Simulation summary

Formula & Space group & Case & Functional & Remark & Result \\
\hline
monoclinic BaBiSbO$_4$ & C2/m & - & rev-vdW-DF2 & - & hole effective mass (harmonic mean over directions) 1.362 m₀; enthalpy of mixing ΔH$_{mix}$ from the C2/m end members BaBi$_2$O$_4$ and BaSb$_2$O$_4$ -3.974 meV per atom \\
orthorhombic Ni$_5$GeAs$_2$ & Immm & - & DFT-r2SCAN & - & V/N 13 Å³/atom \\
CuAu-type LiBi(110) surface & - & 16.5-Å-thick slab & DFT-PBEsol & - & WF 3.8 eV \\
CrAsTe & Pca21 & (100) surface, 6.3 Å film & SCAN+rVV10 & - & electron affinity χ 4.8 eV \\
trigonal Ru$_7$Ir$_5$ & P3m1 & cobalt-on-ruthenium substitution (CoRu) (site 4 of 7), 4.76% Co-doped & optB88-vdW & - & DOS near E$_F$ (about ±0.4 eV) 0.926 states/eV per atom \\
InGa3AlN5 & Imm2 & neutral N vacancy (site 1 of 5), 50-atom cell, from the pure elements & DFT-r2SCAN & - & defect formation energy 4.8 eV \\
Cd3Zn2Se2Te3 & Imm2 & - & DFT-r2SCAN & - & E$_{form}$ -0.6 eV/atom \\
rhombohedral Al$_2$B$_2$P$_3$Sb(11$\bar{2}$0) surface & R3m & 9.1-Å-thick slab & DFT-PBEsol & - & E$_{surf}$ 0.8 J m⁻² \\
triclinic LiBaBiICl$_5$ & P1 & - & DFT-PBEsol & - & E$_{form}$ -1.7 eV/atom \\
tetragonal Sr$_5$IrSnN$_2$ & P4/mmm & neutral nitrogen vacancy (VN), 36-site supercell & DFT-r2SCAN & not the ground state & DOS near E$_F$ (about ±0.4 eV) 0.319 states/eV per atom; electron spin polarization in an energy window around E$_F$ -0.98 %; total spin moment m$_s$ of the cell 7.946 μB; largest single-site spin moment (m$_{max}$) 0.790 μB \\
tetragonal BaMg$_2$AgGa & I4mm & strontium-on-barium substitution (SrBa), 1 out of 5 & DFT-PBEsol & - & substitutional energy 0.0 eV \\
monoclinic MgTaVO$_6$ & Cm & - & mBEEF & - & V/N 12 Å³/atom \\